monoclinic P21/c ZrO₂ with 3.12% cation-site Sr doping and 1.56% of O sites vacant for charge compensation (Zr₃₁SrO₆₃ SQS supercell, one configuration, matched to the polar phase's (111) plane at +1% biaxial strain, own lowest-energy orientation) was studied in DFT-LDA (remark: not checked against measurements), where its average clamped static dielectric constant equals 20.8, its clamped out-of-plane static dielectric constant, long axis tilted ~55° and 2-fold axis ~55° from the film normal, the normal lying within the obtuse angle equals 22.0, its one third of the trace of the optical dielectric tensor equals 5.43, its lowest principal static dielectric constant at constant strain equals 18.9, its intermediate principal static κ at fixed strain equals 21.0 and its largest principal static dielectric constant at fixed strain equals 22.6.

One Xe atom in low-density amorphous SiO₂ (static structure, most stable location in one simulation box, center-to-nearest-atom distance in undisturbed glass: 3.59 Å, shortest contact: Xe···O 3.61 Å) was studied in r2SCAN+rVV10 (remark: the glass is a bond-switching model), where its Bader effective charge of xenon equals 0.03 e, its largest shift in position of a host atom equals 0.02 Å and its strain energy stored in the glass equals 0.00 eV.

Within rev-vdW-DF2, the reaction Ir(Cp)* → Ir(cyclo[CCHCHCHCH])* + H* on Ir(111) (remark: this method missed its lab check) is found to have an energy barrier for the surface reaction from the adsorbed initial state of 1.43 eV.

an unsupported (101) nanosheet comprising 12 cationic layers of orthorhombic Pca21-Hf₀.₅Zr₀.₅O₂ (c-axis polarization, alternating hafnium and zirconium planes, uptake of 1 OH⁻ per 37 Å² on the positive face and as many H⁺ on the negative face) was studied in one-shot HSE06 on r2SCAN+rVV10 orbitals and geometries (remark: this method missed its lab check; sensitive to the arrangement of H; the k-mesh can miss a band edge), where its ionisation energy from the bulk band edge (polarisation's positive face) equals 7.08 eV and its bulk-based ionization potential (IP) of the negative polar face equals 6.66 eV.

Within harmonic transition-state theory on optB88-vdW//rev-vdW-DF2, the step in which adsorbed HCOOH and adsorbed Cl react to give adsorbed HCOO and adsorbed HCl on Rh(111) (remark: the same calculation in rev-vdW-DF2 missed its lab check on barriers) is found to have a log10 of the forward rate constant in site⁻¹ s⁻¹ at 200 °C and unit coverages of 5.2, a log10 of the forward rate constant in site⁻¹ s⁻¹ at 300 °C and unit coverages of 6.7, a log10 of the forward rate constant in site⁻¹ s⁻¹ at 400 °C and unit coverages of 7.7 and a log10 of the reverse reaction rate per site in s⁻¹ at unit coverages and 300 °C of 11.9.

fluorite-type Sn₂Pt (crystal structure from r2SCAN) was studied in r2SCAN meta-GGA, where its ρλ at constant λ equals 14.6 ×10⁻¹⁶ Ω m².

Within PBE0-D3(BJ)//ωB97X-D3(BJ), gaseous OsO3F2 (name: difluorotrioxoosmium) (remark: not checked against measurements) is found to have an EA_vert of 3.74 eV and an adiabatic EA of 4.00 eV.

Within optB88-vdW//rev-vdW-DF2, the reaction Al(C2H5)F2* → AlF2* + C2H5* on Al/Co-terminated CoAl(110) (remark: the same calculation in rev-vdW-DF2 missed its lab check; an earlier saddle may be higher; no saddle was found on the path) is found to have an Ea along the proposed path (from the adsorbed reactant) of 0.31 eV and an Ea,app along the proposed path (gas-phase reactant as reference) of -1.54 eV.